- Ge₃Y₅ (P6₃/mcm), La atom occupying an Y lattice site (LaY) (8-fold site), 1/20 substitution: r²SCAN density of states within about 0.4 eV of the Fermi level 0.534 states/eV per atom
- Pt3Ag4 (R3), neutral Pt-on-Ag antisite (site 1 of 2), 28-atom cell: r2SCAN+SOC density of states within about 0.4 eV of the Fermi level 0.613 states/eV per atom
- BaMgSr₂ (C2/m): OFR2 density of states within about 0.4 eV of the Fermi level 1.191 states/eV per atom
- NiPRh (P31m), As atom occupying a P lattice site (AsP) (3-fold site), 1/9 substitution: r²SCAN density of states within about 0.4 eV of the Fermi level 0.424 states/eV per atom